Simulation summary

GaAs, uniaxially strained by +3% along [110]; PBE; strain energy 6.318 meV/atom; axial stress under uniaxial loading (tensile positive) 2.785 GPa
TaP (I4₁md), -4.5% strain along [100], no Poisson relaxation; PBEsol; strain energy 40.28 meV/atom; axial stress under uniaxial loading (tensile positive) -18.89 GPa
MgGaScO₄ (R3m), (101̄0)-plane biaxial strain: +1.5%; PBE; strain energy 3.512 meV/atom; average in-plane stress (tensile positive) 3.433 GPa
Ti3P-type Ta₃Si, uniaxially strained by +0.8% along [001]; PET-OMAD-S (machine-learned potential); strain energy 0.662 meV/atom; axial stress under uniaxial loading (tensile positive) 1.564 GPa
VTiO₄ (Pmmm), (001)-plane biaxial strain: -1%; CHGNet 0.3.0 (machine-learned potential); strain energy 2.674 meV/atom; average in-plane stress (tensile positive) -4.216 GPa
ordered Zr₀.₅Ti₀.₅S₂ (P3̄m1), (0001) biaxial strain, ε∥ = +2.4%, ε⊥ = 0; MACE-MPA-0+D3(BJ) (machine-learned potential); strain energy 12.45 meV/atom; average in-plane stress (tensile positive) 3.814 GPa
ZnMgGe₂O₆ (R3), +2.4% strain along [112̄0], no Poisson relaxation; rigid-ion Morse (force field); strain energy 6.563 meV/atom; axial stress under uniaxial loading (tensile positive) 8.612 GPa
MnO (R-3m), +2% uniaxial strain along [11-20], other dimensions held; PET-OMat-S (machine-learned potential) (remark: doubtful); strain energy 3.181 meV/atom; axial stress under uniaxial loading (tensile positive) 4.385 GPa
K2NaScF6 (P4/mmm), +0.8% biaxial strain in the (110) plane; PBE; strain energy 0.268 meV/atom; average in-plane stress (tensile positive) 0.723 GPa
ZnCd₂CaO₄ (Pm), +1.2% shear deformation between [010] and [001]; LDA; strain energy 0.114 meV/atom; shear component of the stress tensor 0.191 GPa
NiFe₇ (C2/m), uniaxially strained by +1.6% along [100]; PET-OMat-S (machine-learned potential); strain energy 2.211 meV/atom; axial stress under uniaxial loading (tensile positive) 3.773 GPa
ZnHgCdS₃ (P3m1), (0001) biaxial strain, ε∥ = +2%, ε⊥ = 0; Stillinger-Weber (force field); strain energy 10.11 meV/atom; average in-plane stress (tensile positive) 3.382 GPa
Ba₂Sb₂O₅ (P2₁/c), (001)-plane biaxial strain: -1%; PBE; strain energy 1.732 meV/atom; average in-plane stress (tensile positive) -1.368 GPa
SnZn₂SiO₆ (R3), (0001) biaxial strain, ε∥ = +2.4%, ε⊥ = 0; PET-OMAD-S (machine-learned potential); strain energy 16.32 meV/atom; average in-plane stress (tensile positive) 10.03 GPa
altaite (PbTe), (111)-plane biaxial strain: +0.8%; PET-OMat-S (machine-learned potential); strain energy 0.639 meV/atom; average in-plane stress (tensile positive) 0.348 GPa
VSn₂Se₆, nanosheet, both in-plane lattice constants changed by +1.5%; MACE-MPA-0 (machine-learned potential); strain energy 3.459 meV/atom; average in-plane stress σ2D (+ tensile, − compressive) 0.853 N/m
Zn₈Cd₂S₈TeSe (Pm), uniaxially strained by +1.5% along [100]; Stillinger-Weber (force field); strain energy 1.584 meV/atom; axial stress under uniaxial loading (tensile positive) 1.549 GPa
CdZnSeTe (R3m), -2.4% biaxial strain in the (10-10) plane; Stillinger-Weber (force field); strain energy 10.69 meV/atom; average in-plane stress (tensile positive) -2.603 GPa
MgO (Fm-3m), -1.6% uniaxial strain along [111]; PET-OMat-S (machine-learned potential); strain energy 2.464 meV/atom; axial stress under uniaxial loading (tensile positive) -5.127 GPa
AlIn₂P₂Sb (Imm2), (001)-plane biaxial strain: -1%; PBEsol; strain energy 1.672 meV/atom; average in-plane stress (tensile positive) -0.903 GPa
ordered AlP₀.₅As₀.₅ (Cm), uniaxially strained by +1% along [100]; GFN1-xTB (tight binding); strain energy 0.697 meV/atom; axial stress under uniaxial loading (tensile positive) 1.040 GPa
Ge7Sn (P3m1), +3% biaxial strain in the (0001) plane, other dimensions held; GFN1-xTB (tight binding); strain energy 18.48 meV/atom; average in-plane stress (tensile positive) 3.689 GPa
open-framework Si (Si24) (Cmcm), -2.25% biaxial strain in the (001) plane, other dimensions held; PBE; strain energy 15.22 meV/atom; average in-plane stress (tensile positive) -5.125 GPa
AlNi₂ (P3̄m1), (112̄0) biaxial strain, ε∥ = +2%, ε⊥ = 0; PET-OMAD-S (machine-learned potential); strain energy 10.66 meV/atom; average in-plane stress (tensile positive) 7.249 GPa